Simulation summary

Q: What does DFT-HSE06 give for C13H11NNiO6 (P-1)?
A: The computed VBM–CBM gap is 4.1 eV.

Task: estimate the DFT-HSE06 result for Br6 Cd1 Mn2 (No. 162).
Answer: computed VBM–CBM gap 4.0 eV

Q: What does r²SCAN+U give for TaVMoO6 (P-31c)?
A: The computed VBM–CBM gap is 0.0 eV.

Q: What does r²SCAN+rVV10 give for Ca(N3)2·2H2O (P21/c)?
A: The computed VBM–CBM gap is 4.7 eV.

Task: estimate the DFT-HSE06 result for Cs3MnI5 (I4/mcm).
Answer: computed VBM–CBM gap 4.2 eV

Q: What does DFT-r2SCAN give for Al2 Bi1 Y5 (No. 140)?
A: The computed VBM–CBM gap is 0.0 eV.

Q: What does DFT-r2SCAN give for plutonyl sulfate (No. 14)?
A: The computed VBM–CBM gap is 1.7 eV.

Task: estimate the DFT-HSE06 result for C12H22Br2MgN10O6 (No. 2).
Answer: computed VBM–CBM gap 3.9 eV

Q: What does DFT-HSE06 give for Bi1 K2 Li4 Sb1 (No. 25)?
A: The computed VBM–CBM gap is 1.1 eV.

Q: What does DFT-r2SCAN give for Ni2 Pd13 (No. 2)?
A: The computed VBM–CBM gap is 0.0 eV.

Q: What does r²SCAN+rVV10 give for Rb3MnSc3Te8 (R-3m)?
A: The computed VBM–CBM gap is 0.0 eV.

Q: What does DFT-HSE06 give for Br2 Li1 O4 Sb3 (No. 38)?
A: The computed VBM–CBM gap is 2.5 eV.

Task: estimate the DFT-HSE06 result for Ca1 Mn2 O4 (No. 11).
Answer: computed VBM–CBM gap 3.3 eV

Task: estimate the DFT-HSE06 result for Ag3 Ga1 In2 Se6 (No. 5).
Answer: computed VBM–CBM gap 1.1 eV

Task: estimate the DFT-HSE06 result for C15 YbCo2.
Answer: computed VBM–CBM gap 0.0 eV

Task: estimate the DFT-HSE06 result for Au1 Fe3 N1 (No. 221).
Answer: computed VBM–CBM gap 0.0 eV